PBEsol on HSE06 geometries gives a native silicon interstitial (Siᵢ) in 4H-SiC (4H polytype, charge -1, spin 1/2, about C1 symmetry) (remark: this charge is never the stable one) a net spin on all the C atoms of 0.35 electrons and a net spin on all the Si atoms of 0.65 electrons. optB86b-vdW gives a vertical heterostructure of bottom MoSe₂ (AbA), middle WSe₂ (CaC) and top WSe₂ (AbA) monolayers (sites lettered from the bottom, anions in capitals, strained to a common lattice) (remark: not checked against measurements) a calculated band gap of 1.12 eV. transition-state theory on rev-vdW-DF2//r2SCAN+rVV10 gives the reaction O-H* + HfCp(NMe2)3 → O-Hf(C5H5)(NMe2)2* + HNMe2 (HfCp(NMe2)3 = (cyclopentadienyl)tris(dimethylamido)hafnium) at a full inhibitor layer of butanoic acid (bound by nPrCOOH + OH* → C4H7O2* + H2O; 3.4 per nm²) on a-SiO₂ with an OH site density of 4.1 sites/nm² (1.45 nm² cell, gas at 10 Pa) (remark: not checked against measurements; from a constrained structure, not a true saddle; one patch of a glass that a learned potential made; the separated products may be too high; the slab has a lower form; with estimated vibrations) a log10 of the net rate per site in s⁻¹, ignoring competing reactions (150 °C) of -13.5, a log10 of the net rate per site in s⁻¹, ignoring competing reactions (250 °C) of -11.9 and a log10 of the net rate per site in s⁻¹, ignoring competing reactions (350 °C) of -10.8. B2GP-PLYP-D3(BJ)//ωB97X-D3(BJ) predicts that the gas-phase dissociative ionization e⁻ + MoCp(CO)2(NO) → MoCp(CO)2⁺ + NO + 2 e⁻ (remark: not checked against measurements; a ground state's spin is unsure) has a thermochemical threshold energy at 0 K of 11.05 eV. LAK on r2SCAN geometries gives an O atom (of a hydroxyl; neighbours In at 2.07 Å (which has 6 O), In at 2.11 Å (6 O); H at 0.977 Å; 0.98 Å from the defect) at an O vacancy holding two H (charge +2; as one H on metal and a hydroxyl; the missing O was bonded to 2 Ga and 2 Zn; nearest metals Ga at 1.8 Å, Ga at 1.9 Å, Zn at 2.6 Å, Zn at 3.4 Å and Zn at 3.6 Å) in a-InGaZnO₄ at a low density of 5.24 g/cm³ (remark: such values missed their lab check; a learned potential made the glass; includes a lasting rearrangement of the glass; the sign means little, as η is near 1) a quadrupole coupling C_Q of ¹⁷O of -6.69 MHz and a field-gradient asymmetry η of 0.87. transition-state theory on HSE06-D3(BJ)//r2SCAN+rVV10 gives the reaction O-H* + HfCp(NMe2)3 → O-Hf(C5H5)(NMe2)2* + HNMe2 (HfCp(NMe2)3 = (cyclopentadienyl)tris(dimethylamido)hafnium) at a full inhibitor layer of acetylacetone (enol) (bound by Hacac + OH* → C5H7O2* + H2O; 3.3 per nm²) on a-HfO₂ with an OH site density of 6.7 sites/nm² (1.19 nm² cell, gas at 10 Pa) (remark: not checked against measurements; a higher saddle may lie on the way; a surface atom is drawn up, over an unknown barrier; an unconfirmed saddle; one patch of a glass that a learned potential made; with estimated vibrations) a log10 of the net rate per site in s⁻¹, ignoring competing reactions (150 °C) of -26.9, a log10 of the net rate per site in s⁻¹, ignoring competing reactions (250 °C) of -23.1 and a log10 of the net rate per site in s⁻¹, ignoring competing reactions (350 °C) of -20.6. CCSD(T)//ωB97X-D3(BJ) predicts that the electron-attachment-induced cleavage of vapor-phase SOF₄ into neutral SOF₃ and the atomic fluorine anion (remark: not checked against measurements) has a thermochemical threshold energy at 0 K of 0.43 eV. r²SCAN gives an In atom (with a share of the trapped electrons; neighbours O at 2.20, 2.20, 2.25 and 2.31 Å; nearest metal In at 2.99 Å; 1.68 Å from the defect) at an O vacancy (charge 0; the missing O was bonded to 3 In; nearest metals In at 1.7 Å, In at 2.1 Å, In at 2.1 Å, In at 3.1 Å and In at 3.6 Å) in amorphous In-Ga-Zn oxide (In:Ga:Zn = 10:1:1) (remark: such values missed their lab check, which had only other elements; a learned potential made the glass) a quadrupole coupling C_Q of ¹¹⁵In of 240 MHz and a field-gradient asymmetry η of 0.68. r2SCAN on r2SCAN+rVV10 geometries gives an N atom (bonded to 2 C and Zr, and to Ir of the surface; one of 3 alike) of intact adsorbed ZrCp(NMe2)3 on uncovered (111) face of iridium (coverage 0.98 per nm²) (remark: at best metastable, as a reacted form is lower) a Bader charge of N (ground state) of -1.17 e, a Bader charge of N (with the core hole, counting its charge) of -1.17 e and an adsorbate's gain of Bader electrons with the core hole (which overstates the charge transfer) of 0.68. B2GP-PLYP-D3(BJ)//ωB97X-D3(BJ) predicts that the gas-phase ion-pair formation e⁻ + WPhCl5 → WPhCl4⁺ + Cl⁻ + e⁻ (remark: not checked against measurements) has a thermochemical threshold energy at 0 K of 6.14 eV. PBEsol predicts that Y-doped wurtzite AlN (8.33% of cations replaced), dopants in full columns along [0001] (stress-free, Al44Y4N48 cell, lowest unconstrained path found for polarization reversal in 48 formula units) (remark: not checked against measurements) has a switching barrier of 82.1 meV per formula unit. PBEsol predicts that the band of the Si-H stretch of SiH bonded to three Si (one mode per cell) at the reacting site before the step Cl* + H* → HCl(g) (at the two atoms of one dimer (Si-Cl and Si-H)) on otherwise bare Si(001)-2×1 (2.4 nm² cell) has a mean length of the stretching bonds of 1.504 Å. r2SCAN-D4/SMD//B3LYP-D4 gives the aqueous cleavage of the Si-H bond of Si(OH)F2-H by F⁻ (3 further explicit waters, etchant at 1 mol/L, associative path) (remark: this method missed its lab check) a Gibbs energy of the reactant complex relative to the separated reactants (25 °C) of 6.7 kJ/mol, a Gibbs energy of the intermediate relative to the separated reactants (adduct, 25 °C) of -15.6 kJ/mol, a Gibbs energy of the second transition state relative to the separated reactants (Si-O forms, Si-H breaks and 3 H transfers, 25 °C) of 63.0 kJ/mol and a Gibbs energy of the product complex relative to the separated reactants (25 °C) of -106.3 kJ/mol. transition-state theory on rev-vdW-DF2//r2SCAN+rVV10 predicts that tetrakis(dimethylamido)hafnium adsorbed on bare Mo(110) (1.12 nm² cell, gas at 10 Pa) (remark: this method missed its lab check on desorption) has a log10 of the equilibrium fractional coverage by the intact molecule, ignoring reactions (250 °C) of 0.0. r2SCAN+rVV10 gives H₂/a-Si₃N₄ (4.3 NH₂ nm⁻², 4.3 NH nm⁻²) (coverage 0.86 per nm², intact) (remark: one small patch, and a learned potential made the glass; the surface is metastable, as it has a lower form) a deformation energy of the surface of 0.00 eV, a deformation energy of the adsorbate of 0.00 eV, an interaction energy of the deformed adsorbate and surface of -0.10 eV, a nonlocal dispersion term of the adsorption energy of -0.05 eV, a zero-point energy change on adsorption of 0.07 eV and a highest harmonic wavenumber of the adsorbate of 4293 cm-1. rev-vdW-DF2 predicts that the reaction C2H4* → 2 CH2* on Si-terminated C54-TiSi2(111) (remark: this method missed its lab check) has an activation barrier from the adsorbed reactant of 1.25 eV and an energy of the transition state relative to the gas-phase reactant of 0.40 eV. HSE06 predicts that polar orthorhombic (Pca21) HfO2 with N on 1.56% of the anion sites and F on 1.56% of the anion sites (stress-free, Hf32O62NF cell) (remark: not checked against measurements) has a mean optical permittivity of 4.43. r²SCAN predicts that an O atom (bonded to 1 In, 1 Ga and 1 Zn; to 1 In, 1 Ga and 2 Zn without the defect; 3.17 Å from the defect) at an O vacancy holding one H (charge +1; as H on metal; the missing O was bonded to 3 In and 1 Zn; nearest metals Zn at 1.8 Å, In at 2.2 Å, In at 2.4 Å, In at 2.6 Å and In at 3.2 Å) in a-In–Ga–Zn–O with cation ratio In:Ga:Zn = 2:1:2 (remark: not checked against measurements; a learned potential made the glass; without the cell's charged background, about 0.2 eV higher per unit of positive charge; with the core hole its sign may differ) has an initial-state O 1s binding-energy shift (relative to its element's mean in the defect-free film) of -0.26 eV and an initial-state O 1s binding-energy shift (relative to the same atom without the defect) of -0.20 eV. PBEsol predicts that rutile TiO₂ with 1 Sr_Ti and 1 V_O per 8-f.u. cell (lowest arrangement found, stress-free, space group Cm) (remark: not checked against measurements) has a lowest zone-center optical phonon (23-atom cell, no LO-TO splitting) of 23 cm-1 and a highest zone-center optical phonon (23-atom cell, no LO-TO splitting) of 859 cm-1. optB88-vdW//rev-vdW-DF2 gives the reaction SiCl2F2* → SiCl2F* + F* on Si-terminated IrSi(011) (axes b < a < c) (remark: the same calculation in rev-vdW-DF2 missed its lab check; further bonds break past the saddle) an activation barrier from the adsorbed reactant of 0.87 eV and an energy of the transition state relative to the gas-phase reactant of 0.39 eV. DD-PBE0 on HSE06 geometries predicts that arsenic substituting for nitrogen (As_N) in wurtzite AlN (charge +3, spin 1/2, about C1 symmetry, nucleus: Al with 4 N at 1.86 to 1.91 Å, 4.96 Å from the atom with the most spin) has a quadrupole coupling eQVzz/h of ²⁷Al of -4.10 MHz and a net spin on the atom (in its Voronoi cell) of 0.007 electrons. HSE06 predicts that a vacancy–hydrogen defect pair (V_Cu–Hᵢ) in cubic Cu₂O [Pn3̄m] (in its lowest form at each charge) (remark: not checked against measurements) has a relaxation volume (charge 0) of -11.4 Å³, a slope of the formation energy with tensile biaxial strain in the (001) plane (charge 0) of 25 meV/%, a slope of the formation energy with tensile strain under uniaxial stress along [110] (charge 0, minimum over orientations) of 0 meV/% and a slope of the formation energy with tensile strain under uniaxial stress along [110] (charge 0, maximum over orientations) of 17 meV/%. r2SCAN on HSE06 geometries gives zinc substituting for silicon (Zn_Si) in sinoite (Si₂N₂O) (charge -1, spin 1/2, about C1 symmetry, nucleus: Zn with 1 O at 1.85 Å and 3 N at 1.91 to 2.03 Å, part of the defect, 2.03 Å from the atom with the most spin) (remark: the isotropic part lacks core polarization) an isotropic ⁶⁷Zn hyperfine coupling a of -17.3 MHz and an axial ⁶⁷Zn hyperfine coupling b (A∥ = a + 2b) of -5.14 MHz. r²SCAN predicts that an O atom (neighbours Zn at 1.96 Å (which has 4 O), Zn at 2.04 Å (4 O), In at 2.15 Å (6 O), In at 2.15 Å (5 O)) in a-In–Ga–Zn–O with cation ratio In:Ga:Zn = 1:1:2 (defect-free, quenched sample 6) (remark: not checked against measurements; a learned potential made the glass) has an initial-state O 1s binding-energy shift (relative to its element's mean in the defect-free film) of 0.11 eV.